DFT results

* Hf4Ir in Ibam: PET-OMat-S (machine-learned potential) formation enthalpy -0.3 eV atom⁻¹